First-principles data

tetragonal ZrPt2Cu (I4/mmm) by EAM (force field) (remark: doubtful: it relaxed to a cell whose proportions differ from the given one's by over 8%) → lowest optical phonon frequency at Γ (imaginary shown as negative) 95.12 1/cm
HgMnSeTe (P-4m2) by WC (remark: not the ground state) → average DOS within approximately ±0.2 eV of the Fermi level 0.096 states/eV per atom, spin polarization near the Fermi level 34.91 %, largest on-site spin moment 4.193 μ_B